Compound	Space group	Case	Theory	Remark	Result
HgInPSe	R3m	-	N12	-	volume 26.9 Å³ per atom
ordered GaP0.25As0.5Sb0.25	I-4, #82	-	mTASK	-	hole mass (harmonic mean over directions) 0.150 m_e
CaRuIrAs2	I-4m2	-	r²SCAN+SOC	-	volume 18.8 Å³ per atom
CoLaRh	Imma, #74	-	r2SCAN meta-GGA	not the ground state	volume 18.0 Å³ per atom
EuAgBi	P63mc	-	r2SCAN meta-GGA	-	lowest optical phonon at the zone centre (negative if imaginary) 52.53 cm⁻¹
BiO6Sb3	Pc, #7	-	GGA-PBEsol	-	mean electronic relative permittivity 5.667; long-wavelength refractive index (mean over directions) 2.381
TiNbMo3	R3m	-	r2SCAN meta-GGA	-	resistivity from phonons at 300 K (in the basal plane) 12.11 μΩ cm; resistivity from phonons at 300 K (along c) 12.53 μΩ cm; electron-phonon coupling constant λ 0.346; electrons' mean free path at 300 K 8.190 nm
BiBr3CdCl3Rb	P1, #1	-	SOGGA	-	volume 35.0 Å³ per atom
CsKTiF6	P312	on the lattice of CsKZrF6	r²SCAN+D3(BJ)	without LO-TO splitting	highest zone-center phonon 583 cm⁻¹
MoSTe	Cm, #8	-	HSE06+D3(BJ)	-	theoretical band gap 1.06 eV
ordered Cs0.5Rb0.5CdP	P4mm, #99	(001) biaxial strain, ε = +1.6%	rev-vdW-DF2	-	volume 29.6 Å³ per atom
ordered GaP0.8Sb0.2	Imm2, #44	-	HSE06 hybrid DFT	-	volume 21.9 Å³ per atom